First-principles data

Cd-substituted SiGe (F-43m, 3.12% Cd occupancy on the Ge site, 7.3×10²⁰ cm⁻³) (ordered alloy, periodically repeated neutral dopants, lattice constants fixed at the undoped r2SCAN values, no SOC) was studied in HSE06 on r2SCAN geometries (remark: not checked against measurements), where its calculated undoped band-gap energy Eg0 equals 1.091 eV.

O on C's site with added H near the interface of nitrided SiO2 on the polar faces of 4H-SiC (3.3 Å deep on the 4H-SiC side of interface 1, nitrided SiO2/Si-face 4H-SiC(0001)) was studied in DFT-HSE06 (remark: one site in one model; a metastable level; this method missed its lab check), where its ε(+3/+2) − E_VBM, 4H-SiC equals 1.59 eV.

an O vacancy with one H inside, in amorphous InGeO (cation ratio In:Ge = 5:1) (charge: -1, H–In bonds: 1.93 Å, 2.02 Å, 2.41 Å, H to nearest O: 2.46 Å) was studied in DFT-r2SCAN (remark: a learned potential made the glass; this method's wavenumbers just missed their lab check), where its harmonic ν_max of H equals 1224 1/cm and its net Bader charge of H equals -0.51 e.

Hf on Al's site next to Hf on Al's site in α-Al2O3 (R-3c) (charge +1, spin 1/2, about D3 symmetry, nucleus: O with 4 Al at 1.87 to 1.98 Å, 3.59 Å from the atom with the most spin, mean of 3 alike) was studied in DFT-HSE06, where its isotropic ¹⁷O hyperfine constant A_iso equals -1.14 MHz, its electron–nuclear dipolar coupling constant T for ¹⁷O (A∥ = A_iso + 2T) equals -0.21 MHz, its electric quadrupole interaction constant eQV_zz/h of O-17 equals 2.34 MHz, its quadrupole asymmetry parameter equals 0.76 and its spin density integrated over the atom's Voronoi cell equals 0.000 electrons.

gaseous SnF3(OH) (name: trifluoro(hydroxo)tin) was studied in binary-encounter-Bethe (BEB) theory on G0W0 levels//ωB97X-D3(BJ) (remark: not checked against measurements), where its electron energy at which the ionization cross section peaks equals 105 eV.

Within DFT (LDA), tetragonal (P42/nmc) HfO2 with Mg on 6.25% of the cation sites and Nb on 12.5% of the cation sites (stress-free, one quasi-random Hf26Nb4Mg2O64 cell) (remark: not checked against measurements; the tetragonal cell is distorted, and is tetragonal only on average) is found to have a pseudocubic lattice parameter, shortest axis of 4.986 angstrom, an intermediate pseudocubic lattice parameter of 5.003 angstrom and a long-axis lattice parameter of the pseudocubic cell of 5.107 angstrom.

A Si atom (bonded to 2 O at 1.63 to 1.66 Å, 1 N at 1.72 Å and 1 Si at 2.30 Å; 1.4 Å from the defect's centre; 0.5 Å into the amorphous SiO2 from the interface) at an O vacancy (charge 0; 0.2 Å into the amorphous SiO2 from the interface) in a stack of Si3N4 capped with SiO2 was studied in r2SCAN ΔSCF on HSE06 geometries (remark: atoms' shifts narrowly missed their lab check; one small model of the interface; the frozen core made Si's shifts 12% too large in test molecules), where its ΔEB(Si 2p) relative to the same atom in the defect-free system equals -0.99 eV.

Within PW6B95-D3(BJ)//ωB97X-D3(BJ), the pre-reaction complex of the gas-phase ligand exchange MoHF5 + AlH3 → MoH2F4 + AlH2F (singlet state) (remark: not checked against measurements) is found to have an enthalpy change from the free reactants at 298 K of -30.8 kJ/mol.

RuSi (ruthenium monosilicide) (No. 221) (under (001)[100] shear, all other stress components relaxed) was studied in DFT-r2SCAN (remark: past the first instability in r2SCAN), where its strain energy at 14% shear strain equals 72.9 meV/atom, its strain energy at 17.5% shear strain equals 116.8 meV/atom, its strain energy at 21% shear strain equals 170.1 meV/atom, its strain energy at 24.5% shear strain equals 230.4 meV/atom, its strain energy at 28% shear strain equals 296.8 meV/atom and its strain energy at 31.5% shear strain equals 367.5 meV/atom.

The adsorbed product of the step O-H* + MgCp2 → O-Mg(C5H5)* + CpH on (-111) face of monoclinic-phase HfO2 hydroxylated to 2.3 terminal and 2.3 bridging OH nm⁻² with 2.3 coadsorbed H2O nm⁻² (surface coverage 0.76 nm⁻²) was studied in r2SCAN on r2SCAN+rVV10 geometries (remark: the product may have lower forms), where its vacuum-level shift upon adsorption (vs. the adsorbate-free surface) equals 0.22 eV.

Within DFT-r2SCAN, La/Cl co-doped o-Hf0.5Zr0.5O2 (nonpolar Pbcn, La on 6.25% of cation sites, Cl on 3.12% of anion sites) (fully relaxed, single Hf15Zr15La2O62Cl2 SQS) (remark: not checked against measurements) is found to have a pseudocubic lattice parameter, shortest axis of 5.041 angstrom, an intermediate pseudocubic lattice parameter of 5.264 angstrom and a long-axis lattice parameter of the pseudocubic cell of 5.687 angstrom.

A Ga atom (neighbours O at 1.87, 1.87, 1.91 and 2.01 Å; H at 1.80 Å; nearest metal In at 2.95 Å; 1.8 Å from the defect) at interstitial H (charge -1; as H on metal; nearest metals Ga at 1.8 Å, In at 1.9 Å, Ga at 2.8 Å, Ga at 3.0 Å and Zn at 3.2 Å) in amorphous In-Ga-Zn oxide (In:Ga:Zn = 1:4:1) was studied in LAK ΔSCF on r2SCAN geometries (remark: not checked against measurements; a learned potential made the glass; usually not the lowest form at this charge; without the cell's charged background, about 0.2 eV higher per unit of positive charge), where its core-electron binding energy shift ΔCEBE of Ga 2p from the Ga mean in the defect-free film equals -0.15 eV.

O vacancy with 2 added H atoms near the monoclinic HfO2(001)/amorphous SiO2 interface (6.2 Å from interface 1 on the amorphous SiO2 side) was studied in TASK (remark: one site in one model; a metastable level in HSE06; its depth differs with its charge; the same calculation in HSE06 missed its lab check), where its height of the +2/+1 charge-state transition level above the valence band maximum of monoclinic HfO2 equals 3.50 eV.

SiBr2CH3 adsorbed on the Si-terminated Mo5Si3(110) surface was studied in r2SCAN+rVV10//rev-vdW-DF2 (remark: the same calculation in rev-vdW-DF2 missed its lab check), where its E_f (vs. CH4(g), SiH4(g), HBr(g), H2(g)) equals -2.62 eV.

Within PW6B95-D3(BJ)//ωB97X-D3(BJ), the gas-phase protolysis Ta(CH3)(OH)2Cl2 + H2O → Ta(OH)3Cl2 + CH4 (remark: the same calculation in ωB97M-V missed its lab check on transition metals' reaction enthalpies) is found to have a 298 K reaction enthalpy of -141.3 kJ/mol.

Within ωB97M-V/C-PCM//B3LYP-D4, the breaking of the Ga-O bond in a cluster model of Ga2O3, GaF2(H2O)-OGa(OH)2(H2O), on reaction with HCl in the aqueous phase (3 more waters included explicitly, 1 mol dm⁻³ etchant with its components already associated, metal first takes up the new ligand) (remark: this method missed its lab check; the metal has fewer neighbors than in many solids, so may react far more easily than its film; the metal may hold too few waters; ωB97M-V's barriers on metals are below measured ones; forms with a further bridge, which can be much lower, were left out) is found to have a Gibbs free energy of activation ΔG‡ at 25 °C for the greatest climb from the reactants or any previously reached minimum of 47.2 kJ/mol and a log10 of the Eyring rate constant per bond (s⁻¹) at 25 °C and 1 M preassociated etchant of 4.5.